compound & symmetry & system & method & MLIP migration barrier of interstitial H along the lowest-energy path [eV] \\
\hline
BaZnO$_{2}$ & #152 & ion: H, by: interstitial, directions: 1 & a learned potential (on structures that it relaxed and DFT didn't) & 0.59 \\
WO$_{3}$ & #62 & ion: H, by: interstitial, directions: 1 & a learned potential (on structures that it relaxed and DFT didn't) & 0.24 \\
sillimanite (Al$_{2}$SiO$_{5}$) & #62 & ion: H, by: interstitial, directions: 1 & a learned potential (on structures that it relaxed and DFT didn't) & 0.18 \\
CaWO$_{4}$ & #88 & ion: H, by: interstitial, directions: 1 & a learned potential (on structures that it relaxed and DFT didn't) & 0.41 \\